orthorhombic SnSb₃ (Pmm2)
functional: WC
mean density of states in a window of roughly ±0.4 eV centred on EF: 0.453 states/eV per atom

monoclinic SrCaHg₄ (Cm)
functional: optB88-vdW
mean density of states in a window of roughly ±0.4 eV centred on EF: 0.563 states/eV per atom

Rh5Ni (P4/mmm)
functional: rVV10
mean density of states in a window of roughly ±0.4 eV centred on EF: 1.528 states/eV per atom

half-Heusler MgPtSb
functional: r²SCAN
mean density of states in a window of roughly ±0.4 eV centred on EF: 0.408 states/eV per atom
ω_max(Γ) of the simulation cell: 246.9 1/cm

La4Au2Zn5Ag (Fmm2)
functional: HSE03
mean density of states in a window of roughly ±0.4 eV centred on EF: 0.713 states/eV per atom

trigonal Ti₅S₂Se₆Te₂ (P3m1), -1% (0001) biaxial strain
functional: r²SCAN+rVV10
mean density of states in a window of roughly ±0.4 eV centred on EF: 0.369 states/eV per atom
strain energy: 1.957 meV/atom
average in-plane stress (tensile positive): -1.413 GPa

orthorhombic InGa₅NPBi₄ (Pmm2), lattice parameters set to InGa₅NPSb₄ values
functional: optB88-vdW
mean density of states in a window of roughly ±0.4 eV centred on EF: 0.126 states/eV per atom

melonite (NiTe₂)
functional: r²SCAN
mean density of states in a window of roughly ±0.4 eV centred on EF: 0.515 states/eV per atom
ω_max(Γ) of the simulation cell: 221.8 1/cm